r2SCAN+U run on CuReO₄(123) slab (I4̄) finished: surface energy = 0.17 J/m2
HSE06 with spin-orbit coupling where it matters, over all directions run on CdIn₃AsSe₄ (P1) finished: mean electron effective mass = 0.13 m_e
r2SCAN run on SmAl₂C₂ (P3̄m1) finished: width of the hyperbolic range of photon energy = 1.20 eV, chroma C* = 4, lightness L* = 56, redness a* = -1, yellowness b* = -4, least plasma energy over polarisations = 1.82 eV
r2SCAN+rVV10 run on Y2RhIrTe2 (I-42d), (110) surface finished: work function = 3.35 eV
HSE06 with spin-orbit coupling where it matters, at 300 K run on InGaS2 (P63mc) finished: density-of-states mass of the electrons in HSE06 = 0.21 mₑ
HSE06 run on Cs₂Te₃ (Pnma) finished: formation energy = -0.85 eV/atom
r2SCAN+rVV10 run on CuAuGaAlTe₄ (I4̄), temperature: 300 finished: lattice thermal conductivity in its best direction at 300 K by the Boltzmann equation in r2SCAN = 1.83 W/(m K), mean lattice thermal conductivity with one isotope of each element at 300 K by the Boltzmann equation in r2SCAN = 1.65 W/(m K), share of the heat-carrying phonons' scattering that is by four-phonon collisions at 300 K by the Boltzmann equation in r2SCAN = 23.6 %, free path beyond which half of the heat is carried at 300 K by the Boltzmann equation in r2SCAN = 38.0 nm, lattice thermal conductivity along a at 300 K by the Boltzmann equation in r2SCAN = 1.83 W/(m K), lattice thermal conductivity along b at 300 K by the Boltzmann equation in r2SCAN = 1.83 W/(m K)
HSE06 run on K₂BaAs₆ (Pa3̄) finished: calculated least direct gap = 0.70 eV, density = 3.91 g/cm³
r2SCAN run on ThNi₂Si₂ (P4/nmm) finished: net magnetic moment = 0.00 μB/atom
Boltzmann equation in r2SCAN, with Yb's mass set to 87.6 run on YbTa₂O₆ (Pnma), temperature: 300, mass of: Yb, mass: 87.6 finished: share of the lattice thermal conductivity that is tunnelling between modes at 300 K by the Boltzmann equation in r2SCAN, with one element's mass changed = 7.64 %, share of the heat-carrying phonons' scattering that is by four-phonon collisions at 300 K by the Boltzmann equation in r2SCAN, with one element's mass changed = 4.1 %, free path beyond which half of the heat is carried at 300 K by the Boltzmann equation in r2SCAN, with one element's mass changed = 26.8 nm, lattice thermal conductivity along a at 300 K by the Boltzmann equation in r2SCAN, with one element's mass changed = 4.87 W/(m K), lattice thermal conductivity along b at 300 K by the Boltzmann equation in r2SCAN, with one element's mass changed = 9.41 W/(m K), lattice thermal conductivity along c at 300 K by the Boltzmann equation in r2SCAN, with one element's mass changed = 4.93 W/(m K)
G₀W₀@r2SCAN run on Ti₆C₂N (P4₂/mnm) finished: lifetime of electrons at 2 eV by G0W0 = 5.1 fs, inelastic mean free path of electrons at 2 eV by G0W0 = 0.9 nm, inelastic mean free path of electrons at 5 eV by G0W0 = 0.2 nm, lifetime of holes at 2 eV by G0W0 = 3.4 fs, inelastic mean free path of holes at 2 eV by G0W0 = 1.1 nm
r2SCAN+D4 run on 2H-WTe2 (P63/mmc) finished: density = 9.38 g/cm³; vs experimental value: WTe2 (Pmn21): density 9.43 g/cm³